| Compound | Symmetry | Case | Functional | Remark | Isotropic hyperfine constant a of yttrium-89 [MHz] | ⁸⁹Y dipolar hyperfine coupling constant T (A∥ = A$_{iso}$ + 2T) [MHz] |
|---|---|---|---|---|---|---|
| cubic Y2O3 | Ia-3 | Mn on Y's site, charge +1, spin 3/2, on the Y site with 6 O at a mean 2.28 Å, about S6 symmetry, nucleus: Y with 6 O at 2.24 to 2.37 Å, 3.44 Å from the atom with the most spin, mean of 6 alike | HSE06 | hardly checked against measurements for such a metal; the isotropic part lacks core polarization | -2.01 | -0.24 |